First-principles data

Calculations on GaSc$_{2}$Al$_{3}$N$_{6}$ [Amm2] with HSE yield a theoretical largest spacing between adjacent energy levels near the Fermi level of 2.877 eV and a theoretical energy gap between occupied and unoccupied states of 2.877 eV.